Calculated properties

Cu (Fm-3m), antimony as a solute on the (100) face, one terrace-adsorbed Sb atom per 7.6 Å of ledge, on an unreconstructed vicinal (9 -1 1) face with ledges along [011] and terraces 11.4 Å across; PBEsol (remark: converged only to about 0.04 eV); ΔΦ relative to the clean surface 0.04 eV